With HSE06 hybrid DFT, we obtain for C on O's site with added H near the interface of amorphous Al2O3 on bixbyite In2O3(001) (0.4 Å into the amorphous Al2O3 from interface 1) (remark: one site in one model; one charge is only metastable; the passivant doesn't stay bonded at the defect; the defect moves or rebonds away from this site; includes a wider rearrangement of the stack; an unsure charge correction; this method missed its lab check) a charge-transition level (+5/+4) above the valence band edge of bixbyite In2O3 of 4.16 eV.